Compound; Symmetry; System; Method; Remark; Result
Ru2PtCuAl2; No. 65; neutral Al-on-Cu antisite defect, 24 atoms/cell; rev-vdW-DF2; -; DOS within ~0.4 eV of E_F 0.681 states/eV per atom
Ru3OsTe4Se4; C2/m; -; HSE06; doubtful: it includes the strain energy of another functional's geometry; ΔE_mix vs. P2/m OsTeSe and P2/m RuTeSe -0.490 meV atom⁻¹